DFT results

w-aluminum nitride, substitutional Ge on the N site (Ge_{N}), charge 0, spin 1/2, about C1 symmetry, nucleus: Al with 3 N at 1.87 to 1.89 Å and 1 Ge at 2.24 Å, 2.24 Å from the atom with the most spin by DD-PBE0 on HSE06 geometries => e²qQ/h of ²⁷Al 1.76 MHz, local spin population from Voronoi analysis 0.018 electrons